DFT results

crystal & symmetry & case & method & remark & specific surface energy [J m-2] \\
\hline
CrTi$_2$Zr$_2$N$_5$ (1 1 0) surface & No. 139 & slab thickness = 8.7 Å & r²SCAN+rVV10 & doubtful: it includes the strain energy of another functional's geometry & 1.6 \\